Crystal  Case  Theory  Remark  Result
amorphous HfO2 with 6.7 OH per nm²  MoCl5 adsorbed on a full inhibitor layer of acetylacetone (enol) (bound by Hacac + OH* → C5H7O2* + H2O; 3.3 per nm²), 1.19 nm² cell, gas at 10 Pa  transition-state theory on HSE06-D3(BJ)//r2SCAN+rVV10  not checked against measurements; an electron may have moved between the precursor and the surface; its electronic state is in doubt; one patch of a glass that a learned potential made; the adsorbed precursor is ionized, so this holds only at about one per cell; with estimated vibrations  log10 of the equilibrium fractional coverage by the intact molecule, ignoring reactions (400 °C) -6.8
bare Cu(111)  reaction Hf(NMe2)4 → Hf(NMe2)3* + NMe2* (Hf(NMe2)4 = tetrakis(dimethylamido)hafnium) at a full inhibitor layer of isopropanol (bound by iPrOH → C3H7O* + ½ H2; 3.4 per nm²), 1.48 nm² cell, gas at 10 Pa  transition-state theory on rev-vdW-DF2//r2SCAN+rVV10  not checked against measurements; from a constrained structure, not a true saddle; the inhibitors move aside, over an unknown barrier; with estimated vibrations  log10 of the rate constant of the reaction from the adsorbed state in s⁻¹ (250 °C) -12.5
amorphous SiO2 with 4.1 OH per nm²  reaction O-[C3H9Si]* + Cu(dmap)2 → O-Cu(dmap)* + [C3H9Si]dmap (Cu(dmap)2 = bis(1-dimethylamino-2-propoxo)copper) at a full inhibitor layer of (dimethylamino)trimethylsilane (bound by SiMe3(NMe2) + H* → SiC3H9* + C2H7N; 2.8 per nm²), 1.45 nm² cell, gas at 10 Pa  transition-state theory on HSE06-D3(BJ)//r2SCAN+rVV10  not checked against measurements; an unconfirmed saddle; crowded by its periodic images; one patch of a glass that a learned potential made; the slab has a lower form; with estimated vibrations  log10 of the rate constant of the reaction from the adsorbed state in s⁻¹ (250 °C) -14.8
bare Ru(0001)  dimethylbis(methylcyclopentadienyl)hafnium adsorbed on a full inhibitor layer of (dimethylamino)trimethylsilane (bound by SiMe3(NMe2) → SiC5H14N* + ½ H2; 1.9 per nm²), 1.57 nm² cell  transition-state theory on optB88-vdW//r2SCAN+rVV10  not checked against measurements; with estimated vibrations  Arrhenius activation energy of molecular desorption (250 °C) 0.80 eV; log10 of the rate constant of molecular desorption in s⁻¹ (150 °C) 8.8; log10 of the rate constant of molecular desorption in s⁻¹ (250 °C) 10.6; log10 of the rate constant of molecular desorption in s⁻¹ (350 °C) 11.9
F-terminated amorphous Al2O3 (7.2 F nm⁻²)  reaction HfCl4 → HfCl3* + Cl* at a full inhibitor layer of aniline (bound by aniline → aniline*; 0.9 per nm²), in-plane cell area 1.11 nm², pressure of the gas 10 Pa  transition-state theory on optB88-vdW//r2SCAN+rVV10  not checked against measurements; one patch of a glass that a learned potential made; the slab has a lower form; with estimated vibrations  log10 of the rate constant of the reaction from the adsorbed state in s⁻¹ (250 °C) 10.8
pristine W(110)  reaction [C4H9S]* + HfCp2Me2 → Me* + [C4H9S]Hf(C5H5)2Me (HfCp2Me2 = bis(cyclopentadienyl)dimethylhafnium) at a full inhibitor layer of butanethiol (bound by BuSH → C4H9S* + ½ H2; 6.1 per nm²), in-plane cell area 1.48 nm², pressure of the gas 10 Pa  transition-state theory on r2SCAN+rVV10  not checked against measurements; from a constrained structure, not a true saddle; with estimated vibrations  Arrhenius activation energy of the reaction from the adsorbed state (250 °C) 8.05 eV; log10 of the prefactor of the reaction from the adsorbed state in s⁻¹ (250 °C) 10.0; log10 of the rate constant of the reaction from the adsorbed state in s⁻¹ (250 °C) -67.6; log10 of the reaction probability per collision (250 °C) -82.2
bare (100) face of TiN  reaction [C4H11O3Si]* + Mo(CO)6 → [C4H11O3Si]Mo(CO)5* + CO at a full inhibitor layer of butyltrihydroxysilane (bound by Si(nBu)(OH)3 → SiC4H11O3* + ½ H2; 5.6 per nm²), less one molecule per cell,, simulation cell cross-section 1.78 nm²  optB88-vdW//r2SCAN+rVV10  not checked against measurements; a higher saddle may lie on the way; a structure isn't fully relaxed; from a constrained structure, not a true saddle; its electronic state is in doubt  activation barrier (from the adsorbed state) 3.03 eV
amorphous MoO3 with 4.1 OH per nm² (a model of molybdenum's native oxide), carrying the product of Ru(chd)(CO)3 → Ru(chd)(CO)2* + CO  reaction Ru(chd)(CO)2* + H2 → RuH(chd)(CO)2* + H* (with that H on an atom that held the fragment), in-plane cell area 1.46 nm², pressure of the gas 10 Pa  transition-state theory on HSE06-D3(BJ)//r2SCAN+rVV10  not checked against measurements; a spin crossing wasn't calculated; its electronic state is in doubt; one patch of a glass that a learned potential made; the precursor's own reaction is doubtful; the product can fall back, so it assumes a further step that takes 1 s  log10 of the net rate per site in s⁻¹, ignoring competing reactions (150 °C) 0.1; log10 of the net rate per site in s⁻¹, ignoring competing reactions (250 °C) -0.1; log10 of the net rate per site in s⁻¹, ignoring competing reactions (350 °C) -1.6; log10 of the net rate per site in s⁻¹, ignoring competing reactions (450 °C) -2.8
NH2/H-terminated Si(100)-(2×1) (one of each per dimer, all NH2 on the same side of the dimer row)  reaction [C4H9S]* + MoCl5 → Cl* + [C4H9S]MoCl4 at a full inhibitor layer of butanethiol (bound by BuSH + NH2* → C4H9S* + NH3; 3.4 per nm²), in-plane cell area 1.18 nm², pressure of the gas 10 Pa  transition-state theory on HSE06-D3(BJ)//r2SCAN+rVV10  not checked against measurements; its electronic state is in doubt; with estimated vibrations  log10 of the rate constant of the reaction from the adsorbed state in s⁻¹ (400 °C) 3.1